formula, case, theory, remark, "N–Si distance in the transition state, breaking bond [Å]", "magnitude of the imaginary vibrational wavenumber at the saddle point, slab kept rigid [cm-1]", net Bader charge on the adsorbate in the activated complex [e], ΔZPE‡ (forward) [eV]
reaction SiH3N(CH3)2* → N(CH3)2* + SiH3* on Ni-terminated δ-Ni2Si(100) (axes b < a < c) precovered with 3.8 N(CH3)2 per nm², supercell area of 1.05 nm², rev-vdW-DF2, "the barrier may be too high, as the path starts above the reactants' lowest state; the layer rearranges into a higher form than its reference, and a lower one may exist", 2.11, 187, -0.17, 0.05
SiH₃N(CH₃)₂* → N(CH₃)₂* + SiH₃* on Si-terminated CoSi₂(111) with 16.1 preadsorbed Si atoms/nm², supercell area of 1.12 nm², rev-vdW-DF2, -, 2.34, 220, -0.41, -0.06